Simulation summary

a free-standing (001) film of 6 cation layers cut from monoclinic (P21/c) HfO2, with 2 NH3 taken up on each face per 26 Å² cell by HSE06 on r2SCAN+rVV10 geometries (remark: not checked against measurements) -> surface energy (mean of both faces, relative to the crystal and free NH3 at 0 K) 0.51 J/m2, energy relative to the bulk monoclinic (P21/c) phase and free NH3 at 0 K 140.4 meV per cation, energy change from the bare film (per NH3 taken up, negative if favorable) -0.905 eV
free-standing (-101) slab of monoclinic (P21/c) Hf0.5Zr0.5O2 with 8 cation layers, 35 Å² in-plane cell with alternate Hf and Zr layers, 2 O replaced by 2 × 2 F at each of the two surfaces by r2SCAN on r2SCAN+rVV10 geometries (remark: not checked against measurements) -> surface energy (mean of both faces, relative to the crystal and free HF and H2O at 0 K) -0.56 J/m2, energy relative to the bulk monoclinic (P21/c) phase and free HF and H2O at 0 K -152.7 meV per cation, energy change from the bare film (per O replaced by 2 F, taking up HF and giving off H2O, negative if favorable) -2.281 eV, magnitude of the difference between its faces' vacuum levels 0.00 eV
free-standing (111) slab of monoclinic (P21/c) ZrO2 with 5 cation layers, biaxially strained by +1.5%, no adsorbates by PBEsol on r2SCAN+rVV10 geometries (remark: not checked against measurements) -> surface energy (mean of both faces, relative to the equally strained crystal) 1.33 J/m2, energy relative to the bulk monoclinic (P21/c) phase without strain 439.7 meV per cation, energy of the equally strained crystal that it was cut from relative to the bulk monoclinic (P21/c) phase without strain 16.3 meV per cation, magnitude of the difference between its faces' vacuum levels 0.00 eV